GaAl3P4 in P-43m, Y on Al's site, an ordered alloy; DD-RSH-CAM; only stable charge state 0.00 e
O interstitial near the amorphous Al2O3/amorphous In3GaZn2O8 interface, 2.5 Å into the amorphous In3GaZn2O8 from interface 2, bonded to 1 Ga + 2 In + 1 Zn at charge +1, bonded to 3 In + 1 Zn at charge -2; DFT-r2SCAN (remark: one site in one model; a metastable level in HSE06; the glass itself may hold the carrier; not converged with the cell's size; the same calculation in HSE06 missed its lab check); (-1/-2) charge transition level above the a-In3GaZn2O8 VBM 0.61 eV
α-Al2O3 in R-3c, interstitial Mn, charge +3, 2 unpaired electrons; r²SCAN + T-matrix (remark: not checked against measurements; the defect's scattering is probably a little low; a charged defect's resonance can depend on the cell's size; leaves out scattering by the defect's spin or reorientation); lowest-lying phonon scattering resonance frequency, phase-shift derived, sharp or broad 6.5 THz
periclase (MgO), Mg vacancy next to a Ti substitutional on Mg, charge +1, spin 1/2, about Cs symmetry, nucleus: Mg with 6 O at 2.01 to 2.23 Å, 2.23 Å from the atom with the most spin; DD-PBE0 on HSE06 geometries (remark: HSE06, which gave the structure, may spread the hole too far; the isotropic part lacks core polarization); ²⁵Mg Fermi contact term a_iso 5.12 MHz; b(²⁵Mg) = (A∥ − a)/2 -0.92 MHz